{"compound": "TaSiC2", "space_group": "R3m", "method": "LDA", "remark": "doubtful: it includes the strain energy of another functional's geometry", "formation energy per atom [eV/atom]": 0.10}
{"compound": "Hf2TiVO8", "space_group": "P2", "system": "-1.2% uniaxial strain along [010]", "method": "PBEsol", "atomic volume [Å³ per atom]": 12.4}
{"compound": "intermetallic RuFe3Pb4", "space_group": "R3, #146", "method": "PET-OMat-S (machine-learned potential)", "lowest ω_opt(Γ) (< 0 if imaginary) [cm⁻¹]": 45.07}
{"compound": "NbRu2IrO8 (niobium ruthenium iridium oxide)", "space_group": "Imm2, #44", "method": "r2SCAN", "electronic density of states near the Fermi level (within about 0.4 eV) [states/eV per atom]": 0.463}
{"compound": "RbGaTe2 (rubidium gallium telluride)", "space_group": "P63/mmc, #194", "method": "PBEsol", "elastic stiffness constant C44 [GPa]": 12.52}
{"compound": "HfNb2CN2", "space_group": "P-3m1", "method": "PBEsol", "electronic density of states near the Fermi level (within about 0.2 eV) [states/eV per atom]": 0.360}
{"compound": "Hf2OS3", "space_group": "P21, #4", "system": "(001)-plane biaxial strain: -2.4%", "method": "PBE", "maximum first-shell bond length around oxygen [Å]": 2.110, "strain along the (001) plane normal [%]": 1.956}
{"compound": "TiTaVSi6 (titanium tantalum vanadium silicide)", "space_group": "P2, #3", "system": "ε_[010] = +3%, uniaxial", "method": "PET-MAD-S 1.6 (machine-learned potential)", "atomic volume [Å³ per atom]": 13.8}